Computed values

| compound | space group | method | remark | ω_max(Γ) [cm-1] |
|---|---|---|---|---|
| Ni₃Ru₅ | Cmmm | SevenNet-0 (machine-learned potential) | without LO-TO splitting | 243 |